Calculated properties

| Formula | Functional | Remark | Segregation energy from the Mo lattice interior, most stable bulk site as reference (negative = stable segregation) [eV] |
|---|---|---|---|
| silicon diffusing along a symmetric Σ3 (111)[1-10] tilt grain boundary in BCC molybdenum | RPBE | the same calculation in r2SCAN missed its lab check | -0.86 |